DFT results

zinc-blende SiGe [F-43m], (110) surface, 9.9 Å film, hydrogen-capped
functional: DFT (PBE)
distance between the film's outermost nuclei other than H: 7.867 Å
shortest distance between two atoms other than H: 2.409 Å